r2SCAN predicts that Ta5V (Cmcm) has an interband contribution to ε_2 at 0.5 eV of 64, an interband contribution to ε_2 at 0.75 eV of 50, an interband contribution to ε_2 at 1 eV of 45, an interband contribution to ε_2 at 1.25 eV of 41, an interband contribution to ε_2 at 1.5 eV of 40 and an interband contribution to ε_2 at 2 eV of 34.

r2SCAN predicts that LaCoGa2 (Cmcm) has a K_0 of 80 GPa.